First-principles data

At the DFT-PBEsol level, ordered Ge$_{0.75}$Si$_{0.25}$ (P-6m2, hexagonal) shows a softest optical mode frequency at q = 0 (negative if unstable) of 50.11 cm⁻¹. At the SevenNet-0 (machine-learned potential) level, Ge$_{2}$ZrNbO$_{6}$ (P4/mmm, tetragonal) shows a softest optical mode frequency at q = 0 (negative if unstable) of -340.7 cm⁻¹. According to PET-OMAD-S (machine-learned potential), Ga$_{3}$AlN$_{3}$Sb (P3m1, trigonal) has a softest optical mode frequency at q = 0 (negative if unstable) of 24.97 cm⁻¹. According to SevenNet-0 (machine-learned potential), ordered Sn$_{1.5}$Si$_{1.5}$N$_{4}$ (C2, monoclinic) has a softest optical mode frequency at q = 0 (negative if unstable) of 91.34 cm⁻¹. At the DFT (LDA) level, Ca$_{2}$ZrSnO$_{6}$ (P4/mmm, tetragonal) shows a softest optical mode frequency at q = 0 (negative if unstable) of -234.3 cm⁻¹ and a mean electronic dielectric constant ε$_{∞}$ of 4.330. At the PBEsol+D3(BJ) level, MgI2 (R-3m) shows a softest optical mode frequency at q = 0 (negative if unstable) of 70.67 cm⁻¹. At the DFT-r2SCAN level, Cd$_{2}$Bi (P6/mmm, hexagonal) shows a softest optical mode frequency at q = 0 (negative if unstable) of -37.74 cm⁻¹. At the DFT-PBEsol level, Y$_{2}$InN$_{3}$ (I4/mmm, tetragonal) shows a softest optical mode frequency at q = 0 (negative if unstable) of 103.2 cm⁻¹. At the DFT-PBEsol level, a two-dimensional (2D) nanosheet of platinum diselenide (ε$_{biax}$ = -1.5% in plane) shows a softest optical mode frequency at q = 0 (negative if unstable) of 178.8 cm⁻¹. At the DFT-PBE level, GaAl$_{2}$PAs$_{2}$ (P3m1, trigonal) shows a softest optical mode frequency at q = 0 (negative if unstable) of 67.60 cm⁻¹. At the DFT-PBEsol level, a sheet of Sb2SeTe2 (-1% uniaxial strain along a shortest lattice vector) shows a softest optical mode frequency at q = 0 (negative if unstable) of 50.64 cm⁻¹. According to PET-OMat-S (machine-learned potential), cuprite (copper(I) oxide) has a softest optical mode frequency at q = 0 (negative if unstable) of 42.60 cm⁻¹. At the AM05 level, MgSiSb$_{2}$ (P3m1, trigonal) shows a softest optical mode frequency at q = 0 (negative if unstable) of 31.95 cm⁻¹. According to DFT-PBE, calcite-type scandium borate (under 3 GPa) has a softest optical mode frequency at q = 0 (negative if unstable) of 178.2 cm⁻¹ and a mean electronic dielectric constant ε$_{∞}$ of 3.908. At the EAM (force field) level, TiMoCo2Al4 (Pmm2) shows a softest optical mode frequency at q = 0 (negative if unstable) of 114.8 cm⁻¹. At the MACE-MPA-0 (machine-learned potential) level, Li$_{3}$BIn (Pm-3m, cubic) shows a softest optical mode frequency at q = 0 (negative if unstable) of -123.0 cm⁻¹. At the DFT-PBE level, wurtzite indium(III) antimonide (+0.8% uniaxial deformation along [1-100]) shows a softest optical mode frequency at q = 0 (negative if unstable) of 25.35 cm⁻¹. At the PET-OMat-S+D3(BJ) (machine-learned potential) level, lanthanum arsenate (I4$_{1}$/amd, tetragonal) (under 8 GPa) shows a softest optical mode frequency at q = 0 (negative if unstable) of -60.01 cm⁻¹. At the PET-OMat-S (machine-learned potential) level, Ta$_{2}$VC$_{3}$ (P-3m1, trigonal) shows a softest optical mode frequency at q = 0 (negative if unstable) of 91.70 cm⁻¹. At the MACE-MPA-0 (machine-learned potential) level, Sc2BiAlO6 (Cm) shows a softest optical mode frequency at q = 0 (negative if unstable) of 58.45 cm⁻¹. According to DFT-PBE, BiFe$_{2}$AlO$_{6}$ (R3, rhombohedral) has a softest optical mode frequency at q = 0 (negative if unstable) of 109.5 cm⁻¹. At the MACE-MPA-0 (machine-learned potential) level, W$_{2}$PtNi (C2/m, monoclinic) shows a softest optical mode frequency at q = 0 (negative if unstable) of 60.42 cm⁻¹. According to PET-OMat-S (machine-learned potential), ordered Sn$_{1.5}$Ge$_{1.5}$N$_{4}$ (R3, rhombohedral) has a softest optical mode frequency at q = 0 (negative if unstable) of 91.12 cm⁻¹. According to SevenNet-0 (machine-learned potential), ordered In$_{0.5}$Ga$_{0.5}$Sb (P3m1, trigonal) ((0001)-plane biaxial strain: -2%) has a softest optical mode frequency at q = 0 (negative if unstable) of 39.82 cm⁻¹.